First-principles data

[r²SCAN] La₆CoIr₂Pd (R3): Fermi-level DOS projected onto La 5d orbitals (per eV per La atom) = 0.68, Fermi-level DOS projected onto La 4f orbitals (per eV per La atom) = 0.074, Fermi-level DOS projected onto Co 3d orbitals (per eV per Co atom) = 0.34, Fermi-level DOS projected onto Ir 5d orbitals (per eV per Ir atom) = 0.15, Fermi-level DOS projected onto Pd 4d orbitals (per eV per Pd atom) = 0.096
[r2SCAN+rVV10] C₃H₁₀Cd₂N₂Se₂ (Cmc2₁): Bader partial charge averaged over N sites = -1.15 e, Bader partial charge averaged over H sites = 0.17 e, Bader partial charge averaged over Cd sites = 0.84 e, Bader partial charge averaged over C sites = 0.24 e, Bader partial charge averaged over Se sites = -0.89 e